Calculated properties

optB88-vdW//rev-vdW-DF2 gives the elementary step HCOOH* + F* ⟶ HCOO* + HF* on F-precovered Mo(110) at 7.1 F per nm² (A = 1.12 nm²) (remark: the same calculation in rev-vdW-DF2 missed its lab check on clean surfaces' barriers; the layer rearranges into a higher form than its reference, and a lower one may exist) a transition-state energy relative to the separately adsorbed reactants of 0.42 eV and a ΔETS relative to the clean surface (gas-phase reference for both) of 0.74 eV.
rev-vdW-DF2 gives the reaction Rh(Me-amd)(CO)2* + O* → Rh(CH3NC(CH3)NCH2)(CO)2* + OH* on Rh(111) (Me-amd: N,N'-dimethylacetamidinate) (remark: this method missed its lab check) a transition-state energy relative to the separately adsorbed reactants of 1.25 eV.
rev-vdW-DF2 predicts that the reaction CH₂* + O* → CH* + OH* on the Cu(111) surface (remark: this method missed its lab check) has a transition-state energy relative to the separately adsorbed reactants of 1.00 eV.
rev-vdW-DF2 predicts that the reaction Ti(N(CH3)2)2N* + H* → Ti(N(CH3)2)N* + HN(CH3)2* on N/Ti-terminated TiN(100) (remark: this method missed its lab check; the saddle is only one stage's, and another may be higher; DFT didn't follow the whole path) has a transition-state energy relative to the separately adsorbed reactants of 1.45 eV.
r²SCAN+rVV10//rev-vdW-DF2 gives the reaction CHCHCHCH* + O* → CHCHCHC* + OH* on the Ru(0001) surface (remark: the same calculation in rev-vdW-DF2 missed its lab check) a transition-state energy relative to the separately adsorbed reactants of 1.60 eV.
optB88-vdW//rev-vdW-DF2 predicts that the MoF₆(a) + H(a) → MoF₅(a) + HF(a) reaction on the Si-terminated (101̄1) slab of hexagonal MoSi₂ (remark: the same calculation in rev-vdW-DF2 missed its lab check; the surface itself rearranges; only an estimate, as no saddle converged) has a transition-state energy relative to the separately adsorbed reactants of 1.52 eV.
r²SCAN+rVV10//rev-vdW-DF2 gives the reaction CH2* + O* → CH* + OH* on W(110) (remark: the same calculation in rev-vdW-DF2 missed its lab check) a transition-state energy relative to the separately adsorbed reactants of 1.24 eV.
rev-vdW-DF2 predicts that the reaction Mo(N(CH3)2)4* + H* → Mo(N(CH3)2)3* + HN(CH3)2* on Si-terminated Mo3Si(110) (remark: this method missed its lab check; an adsorbed state has a lower form, perhaps behind a barrier; the program warned about an electronic state; only an estimate, as no saddle converged) has a transition-state energy relative to the separately adsorbed reactants of 1.11 eV.
optB88-vdW//rev-vdW-DF2 gives NH₃* + O* -> NH₂* + OH* on Co/Si-terminated CoSi₂ (110) (remark: the same calculation in rev-vdW-DF2 missed its lab check; the saddle has no imaginary mode on a rigid slab) a transition-state energy relative to the separately adsorbed reactants of 0.87 eV.
RPBE//rev-vdW-DF2 predicts that the reaction Ir(hfac)* + O* → Ir(CF3C(O)CC(CF3)O)* + OH* on Ir(211) (hfac: hexafluoroacetylacetonate) has a transition-state energy relative to the separately adsorbed reactants of 1.36 eV.
RPBE//rev-vdW-DF2 predicts that the reaction H₂* + F* → HF* + H* on Si-terminated TaSi₂(101̄2) (remark: DFT didn't follow the whole path) has a transition-state energy relative to the separately adsorbed reactants of 1.35 eV.
optB88-vdW//rev-vdW-DF2 predicts that the reaction TiCpCl3* + H* → TiCl3* + CpH* on Al-terminated γ-TiAl(110) (remark: the same calculation in rev-vdW-DF2 missed its lab check; the path may rise further; only an estimate, as no saddle converged) has a transition-state energy relative to the separately adsorbed reactants of 0.86 eV.
optB88-vdW//rev-vdW-DF2 gives the reaction CH₃N(CH₂)CH₂CH(CH₃)O* + O* → CH₃N(CH)CH₂CH(CH₃)O* + OH* on the Ni(111) surface (remark: the same calculation in rev-vdW-DF2 missed its lab check) a transition-state energy relative to the separately adsorbed reactants of 1.35 eV.
r²SCAN+rVV10//rev-vdW-DF2 gives the TiCl₄ + AlH₃ → AlH₃Cl + TiCl₃ reaction with all species adsorbed on Al-terminated Al₃Ti(110) (remark: the same calculation in rev-vdW-DF2 missed its lab check) a transition-state energy relative to the separately adsorbed reactants of 0.66 eV.
r²SCAN+rVV10//rev-vdW-DF2 predicts that the surface reaction AlH(CH₃)₂Cl(ads) + ScCl₂(ads) → Al(CH₃)₂Cl(ads) + ScHCl₂(ads) on Al/Sc-terminated Al₃Sc(111) (remark: the same calculation in rev-vdW-DF2 missed its lab check; the barrier may be too low, as DFT didn't follow the whole path; a lower minimum lies just before the saddle; the top lies below the separated reactants or products) has a transition-state energy relative to the separately adsorbed reactants of -0.18 eV.
optB88-vdW//rev-vdW-DF2 gives the reaction PtCl2(CO)2* + SiCl3* → PtCl(CO)2* + SiCl4* on Si-terminated PtSi(011) (axes b < a < c) (remark: the same calculation in rev-vdW-DF2 missed its lab check; a pose with a barely broken bond is lower; further bonds break past the saddle) a transition-state energy relative to the separately adsorbed reactants of 0.51 eV.
RPBE//rev-vdW-DF2 gives the conversion of Ta(CH₃O)₃N* + H* to Ta(CH₃O)₂N* + CH₃OH* on the N termination of ε-TaN(101̄1) (remark: the saddle is only one stage's, and another may be higher; DFT didn't follow the whole path) a transition-state energy relative to the separately adsorbed reactants of 2.16 eV.
optB88-vdW//rev-vdW-DF2 predicts that the reaction TiBr4* + Si* → TiBr3* + SiBr* on Si/Ti-terminated C54-TiSi2(131) (axes a < b < c) (remark: the same calculation in rev-vdW-DF2 missed its lab check) has a transition-state energy relative to the separately adsorbed reactants of 1.05 eV.